Formula, Functional, Remark, Breaking Hf-O bond distance at the TS [Å], "Transition-state imaginary-mode wavenumber with immobile slab atoms, sign dropped [cm^-1]", net Bader charge of the adsorbate at the transition state [e], "ZPE correction to Ea,fwd [eV]"
reaction Hf(CH3O)(MeCp)2(CH3)* → Hf(MeCp)2(CH3)* + CH3O* on Si-terminated HfSi(210) (axes b < c < a), rev-vdW-DF2, DFT didn't follow the whole path, 3.04, 50, -0.29, -0.02